DFT results

At the r²SCAN+rVV10 level, ordered TaMoSe0.5Te3.5 [Pm] shows a mass per unit volume of 8.225 g/cm^3, an average nearest-neighbor distance of 2.720 Å, an a-axis length of 6.401 Å, a b-axis lattice constant of 3.513 Å, a length of lattice vector c of 13.73 Å and a conventional-cell β of 93.99 deg.
According to DFT-PBE, Fe2Mn2N [Cmmm] has a mass per unit volume of 7.321 g/cm^3, an average nearest-neighbor distance of 1.904 Å, an a-axis length of 5.842 Å, a b-axis lattice constant of 6.442 Å, a length of lattice vector c of 2.839 Å and an average distance from the Fe site to the atoms in its nearest-neighbour shell of 1.852 Å.